anatase TiO2 co-doped with 1 Gd and 1 Ta on Ti sites per 16 formula units, most favorable arrangement found, P1 symmetry, no external stress; r2SCAN+rVV10 (remark: not checked against measurements); mean bond length of Ti: 1.945 Å; effective coordination number of Ti: 5.8; mean bond length of Gd: 2.189 Å; effective coordination number of Gd: 5.8; mean bond length of Ta: 1.976 Å; effective coordination number of Ta: 5.9